DFT results

- Ia3̄ dysprosium oxide (110) covered by F4̄3m beryllium selenide (110): r2SCAN+rVV10 separation work 1.95 J m⁻², minimum distance across the interface d_min 1.53 angstrom, dipole-induced potential shift at the interface 2.93 eV
- I4/mmm tin(IV) fluoride (001) covered by Cmc2₁ strontium bismuth tantalate (100): r2SCAN+rVV10 separation work 0.389 J m⁻², minimum distance across the interface d_min 2.59 angstrom, dipole-induced potential shift at the interface 0.0561 eV
- Pm3̄m SrHg(110) covered by Fd3̄m LaRh₂(100), fit 4: r2SCAN+rVV10 separation work 2.01 J m⁻², minimum distance across the interface d_min 2.68 angstrom, Φ(film) − Φ(substrate) 0.938 eV
- Fm-3m Ca(111) on P42/n Nb3Si(110): r2SCAN+rVV10 separation work 2.22 J m⁻², minimum distance across the interface d_min 3.08 angstrom, Φ(film) − Φ(substrate) -1.37 eV